Simulation summary

## SrPbTe2 (R-3m), (10-14) surface
r²SCAN+rVV10 results
E_vac − E_VBM: 4.72 eV

## monoclinic Hf2V4Al3C3 (C2/c)
r²SCAN results
calculated band gap: 0.00 eV

## rhombohedral La3AsN (R-3)
r²SCAN results
calculated band gap: 0.00 eV

## hexagonal Sc2TaGaC2 (P63/mmc)
r²SCAN results
rigidity modulus: 103 GPa
elastic modulus (E): 249 GPa

## Ba2Bi (I4/mmm), (001) surface
GGA-PBEsol results
surface formation energy: 0.34 J/m²

## tetragonal BeSn2Si2O7 (P-421m)
r²SCAN, of the electrons alone, at long wavelengths results
optical birefringence: 0.052
RI: 1.997

## VSiO3 (C2/c)
r²SCAN+U results
largest local moment: 2.25 μB
μ0M: 0.00 T
energy advantage of parallel spin alignment over the best alternative arrangement: -146 meV per magnetic atom

## trigonal Rh2Ti2V2N3 (P-3m1)
r²SCAN results
average volume per atom: 10.8 A^3/atom